Computed values

When gaseous ZnEt(OH2) (name: aqua(ethyl)zinc) is calculated with ωB97M-V//ωB97X-D3(BJ) (remark: not checked against measurements), the AEA (anion consists of loosely bound fragments) is 1.13 eV.
When gaseous AsH2(NMe2) (name: (dimethylamino)arsine) is calculated with CCSD(T)//ωB97X-D3(BJ) (remark: not checked against measurements; the ion is at best metastable), the adiabatic electron affinity EA_ad is -0.72 eV and the vertical photodetachment energy of the anion is 0.29 eV.
When gaseous AsI2 (name: arsenic diiodide) is calculated with PBE0-D3(BJ)//ωB97X-D3(BJ) (remark: not checked against measurements; a ground state's spin is unsure), the adiabatic electron affinity EA_ad is 1.98 eV.
When gaseous SbH2Et (name: ethyldihydridoantimony) is calculated with r²SCAN-D4//ωB97X-D3(BJ) (remark: not checked against measurements; the ion is at best metastable), the adiabatic electron affinity EA_ad is -0.55 eV and the vertical photodetachment energy of the anion is 0.40 eV.
We ran PBE0-D3(BJ)//ωB97X-D3(BJ) on gaseous CHF2CHF2 (name: 1,1,2,2-tetrafluoroethane) (remark: not checked against measurements; the ion is at best metastable) and found that its AEA (anion consists of loosely bound fragments) is -0.44 eV and its VDE of the anion (dissociated into weakly bound fragments) is 4.20 eV.
We ran ωB97M-V//ωB97X-D3(BJ) on gaseous CH3OCO (remark: not checked against measurements) and found that its adiabatic electron affinity EA_ad is 1.37 eV.
When gaseous ZnH(NEt2) (name: (diethylamido)hydridozinc) is calculated with PBE0-D3(BJ)//ωB97X-D3(BJ) (remark: not checked against measurements; the ion is at best metastable), the adiabatic electron affinity EA_ad is -0.29 eV and the vertical photodetachment energy of the anion is 0.73 eV.
We ran ωB97M-V//ωB97X-D3(BJ) on gaseous Pt(CO)(NCMe) (name: (acetonitrile)(carbonyl)platinum) (remark: not checked against measurements) and found that its adiabatic electron affinity EA_ad is 0.38 eV.